Computed values

1. GaAs [I4mm], at p = 1.5 GPa: rVV10 lowest optical phonon at the zone centre (negative if imaginary) 140.8 cm⁻¹
2. perovskite RbMnF3 [Pm-3m]: r2SCAN0 calculated band gap 6.79 eV